free-standing (100) slab of monoclinic (P21/c) ZrO2 with 5 cation layers, bare surfaces by r2SCAN+rVV10 (remark: not checked against measurements) -> tensile surface stress along the 5.23 Å in-plane lattice vector (compression negative) 1.70 N/m, surface stress τ transverse to the 5.23 Å unit-cell edge (τ > 0 tensile) 1.45 N/m, absolute value of the shear surface stress τxy with x parallel to the 5.23 Å lattice vector 2.48 N/m